At the DFT-r2SCAN level, La2VIr3P4 (space group P-4m2) shows an E$_f$ of -1.16 eV per atom. At the DFT-r2SCAN level, Ca3Ni2Pt7 (space group R-3m) shows an E$_f$ of -0.77 eV per atom. According to r²SCAN+rVV10, C$_7$H$_9$FO$_2$ (space group #15) has an E$_f$ of -0.35 eV per atom. According to DFT-r2SCAN, Na$_2$W$_2$O$_7$ (space group #36) has an E$_f$ of -2.33 eV per atom. Experimentally, Na2W2O7 (Cmce) has a formation enthalpy of -2401 kJ/mol, or -2.262 eV/atom. At the DFT-r2SCAN level, Sc$_2$Cu$_2$Zn (space group #71) shows an E$_f$ of -0.28 eV per atom. At the r²SCAN+rVV10 level, AgGeCl$_3$ (space group #161) shows an E$_f$ of -0.81 eV per atom. According to DFT-r2SCAN, Na$_4$TcN$_3$ (space group #9) has an E$_f$ of -0.33 eV per atom. According to DFT-r2SCAN, KNd(SO4)2·H2O (space group P21/c) has an E$_f$ of -2.02 eV per atom.